Computed values

When a neutral Se monovacancy (next to 3 Ge and 3 Sb) in rhombohedral GeBiSbSe4 in R3m, rhombohedral (pure-element reservoirs, 28-atom supercell) is calculated with PET-MAD-S 1.6 (machine-learned potential) (remark: doubtful: it includes the strain energy of another functional's geometry), the energy of formation is 1.70 eV.
When the (001) face of tetragonal Ge in P43212, tetragonal (5.3-Å-thick slab passivated with hydrogen) is calculated with DFT-HSE06, the conduction band minimum below the vacuum level is 3.13 eV.
When the (100) face of tetragonal Li2ScInO4 in I-4m2, tetragonal (8.5 Å thick layer) is calculated with DFT-PBE, the valence band maximum below the vacuum level is 5.27 eV.
When Ge replacing Si (next to 4 Hf and 4 Si) in C49 HfSi2 in Cmcm, orthorhombic (5% Ge doping) is calculated with DFT-PBEsol, the N(E) within ~0.4 eV of EF is 0.254 states/eV per atom.
We ran Stillinger-Weber (force field) on trigonal ordered HgS0.5Se0.5 in P3m1, trigonal and found that its VRH shear modulus G is 21.30 GPa, its Young's modulus (Voigt–Reuss–Hill average) is 57.09 GPa, its elastic stiffness constant C11 is 89.76 GPa, its elastic stiffness constant C12 is 46.86 GPa, its elastic stiffness constant C13 is 42.13 GPa and its elastic stiffness constant C33 is 93.57 GPa.
We ran DFT-PBE on N replacing O (site 3 of 3) in monoclinic HfSn3O8 in C2/m, monoclinic (sublattice concentration 1/16) and found that its total spin moment per cell is 1 μB and its largest local spin magnetic moment μ_spin is 0.312 μB.
When cubic AlN in Fm-3m, cubic is calculated with DFT-r2SCAN (remark: doubtful: it includes the strain energy of another functional's geometry), the E_form is -1.52 eV/atom. In experiments on AlN (P63mc), the formation enthalpy is -76.47 kcal/mol (single crystal, 298.15 K, direct nitridation calorimetry).
When the (110) face of orthorhombic ordered PbSe0.5Te0.5 in Pmc21, orthorhombic (9.5 Å thick layer) is calculated with DFT-PBEsol, the conduction band minimum below the vacuum level is 4.11 eV.